Calculated properties

Q: What does LAK on r2SCAN geometries give for an In atom (with a share of the trapped electrons; neighbours O at 2.05, 2.13 and 2.23 Å; nearest metal Zn at 2.63 Å; 3.57 Å from the defect) at interstitial H (charge -1; as a hydroxyl; nearest metals Zn at 2.5 Å, In at 2.8 Å, Zn at 2.9 Å, Zn at 3.1 Å and In at 3.1 Å) in amorphous In-Zn oxide (In:Zn = 1:2) (remark: such values missed their lab check, which had only other elements; a learned potential made the glass; it may ionize in a larger cell; metals trap two of the electrons, and in HSE06 such forms are almost never as stable as charge +1)?
A: The quadrupole coupling C_Q of ¹¹⁵In is 351 MHz and the field-gradient asymmetry η is 0.55.

Task: estimate the HSE06 result for interstitial-type In defect near the boundary of non-crystalline Al2O3 on non-crystalline InGa3Zn2O8 (1.7 Å into the amorphous InGa3Zn2O8 from interface 1, bonded to 5 O at charge +3, bonded to 3 O + 1 Zn at charge +1, Fermi level at the VBM of amorphous InGa3Zn2O8, against tetragonal In) (remark: one site in one model; not converged with the cell's size; a hybrid's energy for a metal is a doubtful reference; not checked against measurements).
Answer: formation energy (charge +2) -3.86 eV

Task: estimate the DD-RSH-CAM result for the Pd_B defect in cubic boron nitride.
Answer: zero phonon line (hole capture at charge -1) 3.72 eV, relaxation energy (hole capture at charge -1) 0.50 eV, mean phonon energy (hole capture at charge -1) 122 meV, lower bound on the Huang Rhys factor (hole capture at charge -1) 4.1, classical barrier to nonradiative capture (hole capture at charge -1) 5.20 eV and emission peak if radiative (hole capture at charge -1) 3.22 eV

Task: estimate the r2SCAN ΔSCF on r2SCAN+rVV10 geometries result for an O atom (in C9H17N2O3Ti; bonded to 2 O) of the adsorbed product of the step O-Ti(C5H5)(NMe2)2* + O3 → O-Ti(NMe2)2(C5H5O3)* (earlier: TiCp(NMe2)3 binds at O-H and loses NMe2 as HNMe2) on (101) surface of α-cristobalite SiO2 with a single-silanol density of 4.9 nm⁻² (coverage = 0.61/nm2) (remark: its lab check passed, but had no case like this; the product may have lower forms; less sure, as electrons probably drifted into a level that the hole pulls down).
Answer: core-level O 1s binding energy (from the vacuum level of the adsorbate-free surface, calibrated to one measured line) 540.30 eV, core-level O 1s binding-energy shift (relative to the substrate's own line) 2.32 eV and final-state (screening) part of the O 1s shift (relative to the substrate's own line) -0.75 eV

Task: estimate the rev-vdW-DF2 result for CH2OH adsorbed on the Rh(111) surface with 1.9 preadsorbed EtCp ligands per nm² (A = 1.57 nm²) (remark: this method missed its lab check on clean surfaces).
Answer: formation energy (against CH4(g), H2O(g) and H2(g)) 1.02 eV

Task: estimate the rev-vdW-DF2 on r2SCAN+rVV10 geometries result for one Al atom on free-standing monolayer 1T-SnS2 with two S vacancies, one in each face and as close as they can be (remark: not checked against measurements; a lower state that displaces an atom of the sheet isn't counted).
Answer: barrier to pass through the sheet from its deepest site 1.49 eV

Q: What does r2SCAN+rVV10 give for the band of the In-O stretch of OH bonded to Ga and In (mixed with the bend of OH bonded to Ga and In; one mode per cell) at the reacting site before the step O-H* + O-AlCl2* → (O)2AlCl* + HCl (earlier: AlCl3 monomer binds at O-H and loses Cl as HCl) on InGaZnO4 (amorphous, surface OH: 6.9 nm⁻²) (simulation cell of 1.2 nm²) (remark: such values missed their lab check in r2SCAN+rVV10; one small patch, and a learned potential made the glass; other bonds also changed, which the equation doesn't show; less sure, as it couples to atoms that were held)?
A: The harmonic wavenumber is 456 cm-1.

Q: What does rev-vdW-DF2 give for an ordered monolayer of the carboxylic acid C11H5F17O2 (R-COOH → RCOO* + ½ H2, R = 1H,1H,2H,2H-perfluorodecyl) on (111) face of bare platinum (areal density 3 nm⁻², 1-molecule supercell) (remark: this kind of calculation missed its lab check; such tilts were far too large)?
A: The tilt of the tails from the surface normal is 47 degrees.

Task: estimate the optB88-vdW//rev-vdW-DF2 result for SiH3F adsorbed on Ni/Si-terminated NiSi(010) (axes b < a < c) (remark: the same calculation in rev-vdW-DF2 missed its lab check on binding energies).
Answer: harmonic free energy of adsorption at 10 Pa (200 °C) 0.43 eV, harmonic free energy of adsorption at 10 Pa (300 °C) 0.67 eV and harmonic free energy of adsorption at 10 Pa (400 °C) 0.92 eV

Task: estimate the r²SCAN result for H diffusion along the Σ11 (113)[1-10] symmetric tilt grain boundary in bcc Mo (remark: this method missed its lab check).
Answer: activation energy including any defect formation (along [1-10]) 0.31 eV, activation energy including any defect formation (along [33-2]) 1.16 eV, activation energy in the easiest direction minus the bulk's 0.14 eV and activation energy in the easiest direction minus the bulk's, plus the segregation energy -0.78 eV

Task: estimate the r²SCAN result for fluorine trapped by the titanium vacancy in titanium carbide (Fm-3m, No. 225) (F coordinated by 5 Ti and 2 C, host C displaced from the lattice sites) (remark: not checked against measurements; the lone vacancy reconstructs, with host C displaced off the lattice sites).
Answer: binding energy of interstitial F to the vacancy (positive if they attract, without zero-point energy) 3.91 eV and binding energy of interstitial F to the vacancy (positive if they attract, with zero-point energy) 3.90 eV

Q: What does r²SCAN give for the F_Ni–O_Ni defect pair, with both F and O off-center, in nickel monoaluminide (Pm-3m, No. 221) (CsCl type structure, 108-site supercell, 2.35 Å apart, on lattice sites 2.86 Å apart, sharing no host neighbours, F beside 2 Al, O beside 4 Al and 1 Ni)?
A: The shortest O-Al distance is 1.95 Å and the displacement of O off the lattice site is 1.24 Å.

Task: estimate the binary-encounter-Bethe (BEB) theory on G0W0 levels//ωB97X-D3(BJ) result for gaseous MgMe(NH2) (name: amido(methyl)magnesium) (remark: not checked against measurements).
Answer: total electron-impact ionization cross section at 70 eV 9.52 Å², total electron-impact ionization cross section at 100 eV 9.00 Å², total electron-impact ionization cross section at 200 eV 6.87 Å², total electron-impact ionization cross section at 500 eV 3.91 Å² and total electron-impact ionization cross section at 1000 eV 2.34 Å²

Q: What does r²SCAN give for Si_B at the B core of the 30° Shockley partial dislocation in boron arsenide (F-43m, No. 216) (Burgers vector 1/6⟨112⟩, line along ⟨110⟩, glide plane (111), core structure: glide set, with its core atoms paired along the line, one defect per 13.5 Å of line)?
A: The distance from Si to its nearest atom (at the core, charge +1) is 2.04 Å, the Löwdin charge of Si (at the core, charge +1) is 0.39 e, the distance of its best site from the core's centre (charge +1) is 0.4 Å and the excess Voronoi volume of its best site in the clean core (charge +1) is -8.0 %.

Task: estimate the r²SCAN result for ruthenium dioxide (P42/mnm, No. 136) (rutile type, tensile loading in the [001] direction, transverse and shear stresses relaxed).
Answer: distance between the Ru-O neighbours that the load stretches most (at 12.5% tensile strain) 2.104 Å

Q: What does DD-PBE0 on HSE06 geometries give for the (Ti_Zr–V_O) defect complex in baddeleyite (zirconia) (charge -1, spin 1/2, on the O site with 3 Zr at a mean 2.09 Å, about C1 symmetry, nucleus: Ti with 6 O at 2.04 to 2.40 Å, part of the defect and with the most spin) (remark: transition-metal guests' couplings missed their lab check; the orbital term is left out, and may be large)?
A: The axial ⁴⁷Ti hyperfine coupling b (A∥ = a + 2b) is 14.9 MHz.

Task: estimate the RPBE//rev-vdW-DF2 result for the reaction WF6* → WF5* + F* on Si-terminated tetragonal WSi2(112) precovered with 6.4 Cl per nm² (1.24 nm² cell) (remark: the surface itself rearranges; the layer has a lower arrangement that the search missed; may include a further rebuilding of the surface; the reactant is unbound in this method, so this means little).
Answer: activation barrier from the adsorbed reactant 0.63 eV

Q: What does r²SCAN give for an H atom (of a hydroxyl; nearest O at 0.995 and 1.79 Å; its O has Zn at 2.07 Å (which has 4 O), In at 2.15 Å (5 O), In at 2.35 Å (6 O)) at an O vacancy holding two H (charge +2; as one H on metal and a hydroxyl; the missing O was bonded to 2 In and 2 Zn; nearest metals Zn at 1.8 Å, In at 2.4 Å, In at 2.4 Å, Zn at 2.8 Å and Zn at 3.6 Å) in amorphous In-Zn oxide (In:Zn = 1:5) (remark: such values missed their lab check, which had only other elements; a learned potential made the glass)?
A: The quadrupole coupling C_Q of ²H is 0.205 MHz and the field-gradient asymmetry η is 0.05.

Q: What does transition-state theory on HSE06-D3(BJ)//r2SCAN+rVV10 give for the reaction Si-H* + MgCp2 → Si-C5H5* + MgH(C5H5) (ligand's swap with surface hydrogen) on Si(100)-(2×1), with one H on each dimer atom (1.18 nm² cell) (remark: not checked against measurements)?
A: The log10 of the rate constant of crossing the barrier in s⁻¹ (from the adsorbed state, 100 °C) is -7.4, the log10 of the rate constant of crossing the barrier in s⁻¹ (from the adsorbed state, 200 °C) is -3.1, the log10 of the rate constant of crossing the barrier in s⁻¹ (from the adsorbed state, 300 °C) is -0.3 and the log10 of the rate constant of crossing the barrier in s⁻¹ (from the adsorbed state, 400 °C) is 1.6.

Task: estimate the r²SCAN result for vacancy-mediated migration of Cr in ScAl (Pm-3m, No. 221) (substituting for Sc, as a complex with a vacant Sc site).
Answer: Bader charge of Cr (at the transition state) -0.09 e, magnetic moment of Cr (at the transition state) 3.49 μB, relaxation volume (at the transition state) -8.5 Å³, shortest Cr-Al distance (at the transition state) 2.72 Å and shortest Cr-Sc distance (at the transition state) 3.10 Å

Q: What does ωB97M-V//ωB97X-D3(BJ) give for the gas-phase oxidative addition RhCp(CO) + HF → RhHCpF(CO)?
A: The Eckart tunneling factor at the highest transition state (100 °C) is 2.1, the Eckart tunneling factor at the highest transition state (200 °C) is 1.6, the Eckart tunneling factor at the highest transition state (300 °C) is 1.4 and the Eckart tunneling factor at the highest transition state (400 °C) is 1.3.

Q: What does r2SCAN+rVV10//rev-vdW-DF2 give for the reaction Mo((CH3)3CN)2(N(CH3)2)2* → Mo(CH3C(CH2)(CH3)N)((CH3)3CN)(N(CH3)2)2* + H* on Mo/Si-terminated tetragonal MoSi2(110) (remark: this method puts whole depositions too far uphill)?
A: The reaction energy (each species adsorbed separately) is -0.09 eV.

Q: What does r²SCAN give for trimolybdenum silicide (Pm-3n, No. 223) (Cr3Si-type, uniaxial tension along [110], other stress components relaxed)?
A: The strain energy (at 15% tensile strain) is 235.2 meV/atom and the strain energy (at 17.5% tensile strain) is 297.7 meV/atom.

Q: What does RPBE-D3//r2SCAN+rVV10 give for HBr adsorbed on bare Ge(111), with adatoms and rest atoms (2×2) (molecular adsorption, coverage 0.60 nm⁻²) (remark: the same calculation in r2SCAN+rVV10 missed its lab check; at best metastable, as a reacted form is lower in r2SCAN+rVV10)?
A: The adsorption energy (negative if bound) is -0.33 eV.